Computed values

Within LDA on r2SCAN+rVV10 geometries, a vacuum-separated HfO$_{2}$ (001) slab containing 6 cation planes and constructed from the antipolar orthorhombic structure (space group Pbca) (indexed on a 10.0 × 5.2 × 5.0 Å cell, bare, doped with 1 Al for Hf and 1 interstitial H per 52 Å² cell, dopants in the second cation layer) (remark: not checked against measurements; includes a lasting rearrangement of the host; includes a move of the H to the surface) is found to have a solution energy (corundum and H$_{2}$O consumed, monoclinic HfO$_{2}$ formed) of -0.793 eV per Al and a vacuum-level step change ΔΔE_vac (doped minus undoped, dopant side minus opposite side) of -0.92 eV.